Calculated properties

Calculations on the reaction Ti(N(CH3)2)2(CH3)Cl* → Ti(N(CH3)2)2Cl* + CH3* on Al-terminated γ-TiAl(110) with RPBE//rev-vdW-DF2 (remark: this method puts whole depositions too far uphill) yield a reaction energy (each species adsorbed separately) of -0.37 eV.
Calculations on the reaction EtSH → C2H5S* + H* (EtSH = ethanethiol) on bare molybdenum(110) (in-plane cell area 1.12 nm²) with r2SCAN+rVV10 (remark: not checked against measurements) yield a reaction energy (from the separated reactants to the adsorbed products) of -3.67 eV.
With rev-vdW-DF2, we obtain for the reaction Ta(N(CH3)2)3(NH2)* → Ta(N(CH3)2)2(NH2)* + N(CH3)2* on N-terminated ε-TaN(10-11) (remark: this method puts whole depositions too far uphill) a reaction energy (each species adsorbed separately) of -0.50 eV.
Calculations on the H-transfer step from adsorbed C2H5 to the Cu(111) surface, C2H5* → C2H4* + H* with r2SCAN+rVV10//rev-vdW-DF2 (remark: not checked against measurements) yield a reaction energy (each species adsorbed separately) of 0.03 eV.
Calculations on the Br-transfer step from adsorbed WOBr to the W(110) surface, WOBr* → WO* + Br* with rev-vdW-DF2 (remark: this method puts whole depositions too far uphill) yield a reaction energy (each species adsorbed separately) of 0.47 eV.
With rev-vdW-DF2, we obtain for the reaction Mo(NH2)(CO)3* → Mo(NH2)(CO)2* + CO* on Mo/N-terminated β-Mo2N(001) (remark: this method puts whole depositions too far uphill; the surface itself rearranges) a reaction energy (each species adsorbed separately) of -0.76 eV.
Calculations on the reaction Al(EtCp)I* → Al(EtCp)* + I* on Al/Ir-terminated IrAl(110) with optB88-vdW//rev-vdW-DF2 (remark: this method puts whole depositions too far uphill) yield a reaction energy (each species adsorbed separately) of -0.26 eV.
Calculations on the reaction O-H* + Ru(EtCp)2 → O-Ru(EtCp)* + EtCpH (Ru(EtCp)2 = bis(ethylcyclopentadienyl)ruthenium) on OH- and NH-terminated β-Si3N4(0001) (6.0 OH/nm², 6.0 NH/nm²) (in-plane cell area 1.50 nm²) with rev-vdW-DF2//r2SCAN+rVV10 (remark: not checked against measurements; the slab has a lower form) yield a reaction energy (from the separated reactants to the adsorbed products) of 0.70 eV, a reaction energy (from the separated reactants to the separated products) of 1.97 eV, a reaction energy (from the separated reactants to the separated products, with the surface annealed) of 1.86 eV and a desorption energy of the gaseous product of 1.27 eV.
With optB88-vdW//rev-vdW-DF2, we obtain for the reaction SiCl* → Cl* + Si* on Si/Ti-terminated Ti5Si3(0001) (remark: not checked against measurements; the program warned about an electronic state) a reaction energy (each species adsorbed separately) of -1.46 eV.
With rev-vdW-DF2, we obtain for the reaction CH3CH2CH2* → CH3CHCH2* + H* on Al/Sc-terminated Al3Sc(111) (remark: not checked against measurements) a reaction energy (each species adsorbed separately) of 0.06 eV.
Calculations on the reaction cyclo[C(CH2CH3)(SiCl3)CHCHCHCH]* → (EtCp)* + SiCl3* on Ni-terminated δ-Ni2Si(100) (axes b < a < c) with RPBE//rev-vdW-DF2 (remark: not checked against measurements) yield a reaction energy (each species adsorbed separately) of -1.00 eV.
Calculations on the reaction Hf(OtBu)4 → Hf(OtBu)3* + OtBu* (with further changes of bonds; Hf(OtBu)4 = tetrakis(tert-butoxo)hafnium) on Cu2O(100) with 5.6 bridging OH per nm² (a model of copper's native oxide) (1.43 nm² cell) with optB88-vdW//r2SCAN+rVV10 (remark: not checked against measurements; other bonds change too) yield a reaction energy (from the separated reactants to the adsorbed products, with the surface annealed) of -1.47 eV.
Calculations on the reaction CH3C* → CH3* + C* on Ni(111) with optB88-vdW//rev-vdW-DF2 (remark: not checked against measurements) yield a reaction energy (each species adsorbed separately) of 1.08 eV.
Calculations on the H-transfer step from adsorbed CH2CHCHCH2 to the Ir(211) surface, CH2CHCHCH2* → CH2CHCCH2* + H* with RPBE//rev-vdW-DF2 (remark: not checked against measurements) yield a reaction energy (each species adsorbed separately) of 0.36 eV.
With r2SCAN+rVV10, we obtain for the ligand transfer F* + Hhfac → hfac* + HF, which hands hfac to a top In atom (originally bonded to 3 O and 3 F) on fluorinated (111) surface of cubic bixbyite In2O3, 3.4 F atoms/nm² (1.78 nm² slab cell) (remark: not checked against measurements; the ligand ends on another atom) a reaction energy (from the separated reactants to the separated products) of -0.42 eV.
Calculations on the reaction O-Hf(C5H5)(NMe2)2* + NH3 → O-Hf(C5H5)(NH2)(NMe2)* + HNMe2 (co-reactant's ligand exchange; following O-H* + HfCp(NMe2)3 → O-Hf(C5H5)(NMe2)2* + HNMe2; the grafted Hf is bonded to one O of the surface) on silanol-terminated SiO2(101) in the α-cristobalite structure, α_OH = 4.9 OH/nm² (single silanols only) (in-plane supercell area 1.63 nm²) with RPBE//r2SCAN+rVV10 (remark: not checked against measurements; other bonds change too) yield a reaction energy (from the separated reactants to the separated products) of -0.33 eV, a reaction energy (from the separated reactants to the adsorbed products, before desorption) of 0.44 eV and a desorption energy of the gaseous product of -0.77 eV.